LaScSe2O2 in Aea2 by r2SCAN (remark: doubtful) -> hole effective mass mh* harmonically averaged over directions 0.533 m_e
Ca2ZrO4 in Pbam, #55 by LDA -> hole effective mass mh* harmonically averaged over directions 1.614 m_e
magnesium tin nitride in I-42d, #122 by PBEsol -> hole effective mass mh* harmonically averaged over directions 0.350 m_e, GH 58.93 GPa, Hill Young's modulus EH 153.2 GPa, elastic stiffness constant C11 165.9 GPa, elastic stiffness constant C12 102.6 GPa
KLiMgTe2 in I-4m2, #119 by LDA -> hole effective mass mh* harmonically averaged over directions 0.703 m_e
Hf2TeSe4S2 in C2 by rVV10 -> hole effective mass mh* harmonically averaged over directions 0.490 m_e
Sn3SbO4F3 in R3, #146 by vdW-DF2 -> hole effective mass mh* harmonically averaged over directions 1.659 m_e
ZnAs2Te in R3m by r2SCAN+D3(BJ) -> hole effective mass mh* harmonically averaged over directions 0.259 m_e
BiSbAlS4Cl in Cm, #8 by rVV10 -> hole effective mass mh* harmonically averaged over directions 0.775 m_e, GH 21.79 GPa, Hill Young's modulus EH 54.41 GPa, VRH Poisson's ratio 0.249, longitudinal sound velocity vl (polycrystalline) 3.709 km/s